Computed values

trigonal ScGe2SbTe5 (space group P3m1, No. 156) by r2SCAN => computed band-gap energy 0.42 eV